Computed values

With detailed balance with unit sticking on r2SCAN+rVV10//rev-vdW-DF2, we obtain for AlClI2 at Al-terminated ZrAl3(110) (D0₂₃ phase) (remark: the same calculation in rev-vdW-DF2 missed its lab check on binding energies; some starts fell apart, so it may be short-lived) a lg(k_des/s⁻¹) at T = 200 °C of -9.6, a lg(k_des/s⁻¹) at T = 300 °C of -5.0 and a lg(k_des/s⁻¹) at T = 400 °C of -1.7.